Calculated properties

We ran rev-vdW-DF2 on H* on Al-terminated Al₃Ta(110) with Ta preadsorbed at a coverage of 17.9 nm⁻² (cell cross-section 1.4 nm^2) and found that its shortest H-Ta distance (adsorbate H, surface Ta) is 1.96 Å.